Calculated properties

formula	symmetry	theory	remark	theoretical band gap [eV]
Nd3InC	Pm-3m	r²SCAN+rVV10	4f levels left out	0.00